Calculated properties

1. hydroxylated monoclinic ZrO2 (-111) facet with 4.5 μ-OH groups per nm², surface Zr atom (bonded to 6 O, and to O of the adsorbate; 1.5 Å below the adsorbate-free surface's top heavy atom; one of 2 alike) beside intact adsorbed RuO4, surface concentration Γ = 0.75 nm⁻²: PBEsol ΔSCF on r²SCAN+rVV10 geometries (remark: its lab check passed, but had no case like this; a bond of the surface opens; less sure for a transition metal in a compound) Zr 3d5/2 BE shift from the substrate signal -0.02 eV